Simulation summary

Task: estimate the r2SCAN result for substitutional Si on the As site (4-fold site) in yttrium copper arsenide (YCuAs<sub>2</sub>) [P4/nmm] (1-in-16 replacement).
Answer: DOS within ~0.4 eV of E<sub>F</sub> 0.277 states/eV per atom

Task: estimate the PBEsol result for barium strontium ruthenium oxide (BaSrRuO<sub>4</sub>) [I4mm].
Answer: DOS within ~0.4 eV of E<sub>F</sub> 0.480 states/eV per atom

Q: What does RPBE+D3 give for neutral antisite Ga on the Al sublattice (site 2 of 2) in Al2GaInSe6 [R3] (40-atom supercell) (remark: doubtful)?
A: The DOS within ~0.4 eV of E<sub>F</sub> is 0.024 states/eV per atom.

Q: What does vdW-DF-cx give for HfZrTi2Mo2N6 [Pm]?
A: The DOS within ~0.4 eV of E<sub>F</sub> is 0.333 states/eV per atom.

Q: What does vdW-DF-C09 give for GePt<sub>4</sub>Si [C2/m]?
A: The DOS within ~0.4 eV of E<sub>F</sub> is 0.261 states/eV per atom.

Task: estimate the AM05 result for a neutral vacant Cu site in orthorhombic lanthanum copper oxide (28-site supercell) (remark: doubtful).
Answer: DOS within ~0.4 eV of E<sub>F</sub> 0.181 states/eV per atom

Q: What does r2SCAN give for a neutral vacant O site (site 4 of 4) in FeKLaO<sub>6</sub>Ta [P4mm] (30-site supercell) (remark: not the ground state)?
A: The DOS within ~0.4 eV of E<sub>F</sub> is 0.177 states/eV per atom, the spin polarization near E<sub>F</sub> is -85.19 %, the total spin moment m<sub>s</sub> of the cell is 11.29 μ_B and the highest spin magnetic moment among all atomic sites is 3.671 μ_B.

Task: estimate the PBEsol result for the Y-Ag-Au-In compound YAgAu<sub>3</sub>In [R3m].
Answer: DOS within ~0.4 eV of E<sub>F</sub> 0.203 states/eV per atom

Task: estimate the r2SCAN+D3(BJ) result for substitutional W on the Mo site in AlBMo MAB phase [Cmcm] (10% W doping).
Answer: DOS within ~0.4 eV of E<sub>F</sub> 0.199 states/eV per atom

Task: estimate the LDA result for scandium vanadium boride (ScVB<sub>4</sub>) [Pmmm].
Answer: DOS within ~0.4 eV of E<sub>F</sub> 0.240 states/eV per atom

Q: What does r2SCAN+D3(BJ) give for neutral antisite Al on the Ti sublattice (site 3 of 3) in Ti-W-Al compound Ti<sub>3</sub>WAl<sub>8</sub> [Amm2] (36-site supercell)?
A: The DOS within ~0.4 eV of E<sub>F</sub> is 0.462 states/eV per atom.

Task: estimate the r2SCAN+rVV10 result for Cu substituting for Ni in NiB [Cmcm] (8.33% Cu).
Answer: DOS within ~0.4 eV of E<sub>F</sub> 0.300 states/eV per atom

Q: What does PBE give for a neutral O interstitial in delafossite PdCoO2 [R-3m] (28-atom cell) (remark: doubtful: the average over energy may be far from the value at the Fermi level itself, and can even change the other way)?
A: The DOS within ~0.4 eV of E<sub>F</sub> is 0.360 states/eV per atom.

Q: What does PBE give for Ga substituting for Si (site 3 of 6) in TaMoPt4Si6 [Pm] (1 in 12)?
A: The DOS within ~0.4 eV of E<sub>F</sub> is 0.264 states/eV per atom.

Q: What does PBEsol give for substitutional O on the N site (next to 6 W) in CN<sub>4</sub>Ta<sub>2</sub>W<sub>3</sub> [P-6m2] (25% O doping)?
A: The DOS within ~0.4 eV of E<sub>F</sub> is 0.343 states/eV per atom.

Task: estimate the LDA result for gamma-MoC [P-6m2].
Answer: DOS within ~0.4 eV of E<sub>F</sub> 0.226 states/eV per atom

Task: estimate the r2SCAN+rVV10 result for Bi substituting for S in SnPtSSe3 [P3m1] (1 in 4) (remark: doubtful).
Answer: DOS within ~0.4 eV of E<sub>F</sub> 0.195 states/eV per atom

Task: estimate the PBEsol result for a neutral vacant W site in hP12-tungsten diboride [P6<sub>3</sub>/mmc] (48-site supercell).
Answer: DOS within ~0.4 eV of E<sub>F</sub> 0.255 states/eV per atom

Task: estimate the PBE result for a neutral vacant Ge site in strontium palladium germanide (SrPd<sub>2</sub>Ge<sub>2</sub>) [I4/mmm] (25-site supercell).
Answer: DOS within ~0.4 eV of E<sub>F</sub> 0.523 states/eV per atom

Q: What does rSCAN give for tantalum vanadium boride (TaVB<sub>4</sub>) [Immm]?
A: The DOS within ~0.4 eV of E<sub>F</sub> is 0.368 states/eV per atom.

Task: estimate the revPBE result for a neutral vacant Ti site in titanium tantalum niobium carbide (TiTaNbC<sub>3</sub>) [P3m1] (24-site supercell).
Answer: DOS within ~0.4 eV of E<sub>F</sub> 0.272 states/eV per atom

Q: What does LDA give for substitutional N on the O site in layered LiO<sub>2</sub>Ti (1-in-14 replacement)?
A: The DOS within ~0.4 eV of E<sub>F</sub> is 0.398 states/eV per atom.

Task: estimate the PBEsol result for a neutral N interstitial in BaCaAu2Si2 [Pmm2] (24-atom cell).
Answer: DOS within ~0.4 eV of E<sub>F</sub> 0.497 states/eV per atom

Q: What does LAK give for ruthenium iridium oxide (Ru<sub>3</sub>IrO<sub>8</sub>) [Pmmm]?
A: The DOS within ~0.4 eV of E<sub>F</sub> is 0.505 states/eV per atom.

Q: What does LDA give for zirconium titanium niobium nitride (ZrTiNbN<sub>3</sub>) [Imm2]?
A: The DOS within ~0.4 eV of E<sub>F</sub> is 0.407 states/eV per atom.

Q: What does r2SCAN+D3(BJ) give for In substituting for Hf in HfZrSe2Te2 [P-3m1] (1 in 4)?
A: The DOS within ~0.4 eV of E<sub>F</sub> is 0.206 states/eV per atom.

Task: estimate the AM05 result for Ba2LaCu3O6 [P4/mmm].
Answer: DOS within ~0.4 eV of E<sub>F</sub> 0.250 states/eV per atom

Q: What does PBEsol give for substitutional Cd on the Sb site in platinum bismuth antimonide (Pt<sub>2</sub>Bi<sub>3</sub>Sb) [R-3] (1-in-4 replacement)?
A: The DOS within ~0.4 eV of E<sub>F</sub> is 0.416 states/eV per atom.

Q: What does optB88-vdW give for neutral antisite Si on the C sublattice in CGeSi<sub>2</sub> [Cm] (32-atom supercell, +2% in-plane biaxial strain, (10-10)-oriented in the ordered crystal's frame)?
A: The DOS within ~0.4 eV of E<sub>F</sub> is 0.185 states/eV per atom.

Q: What does PBEsol give for a neutral vacant B site in AlBNSb [R3m] (28-site supercell)?
A: The DOS within ~0.4 eV of E<sub>F</sub> is 0.128 states/eV per atom.

Task: estimate the LDA result for the Ag-In compound AgIn [Pm].
Answer: DOS within ~0.4 eV of E<sub>F</sub> 0.322 states/eV per atom

Q: What does PBE+D3(BJ) give for substitutional Cl on the Se site in NbSSe [P-3m1] (1-in-8 replacement)?
A: The DOS within ~0.4 eV of E<sub>F</sub> is 0.617 states/eV per atom.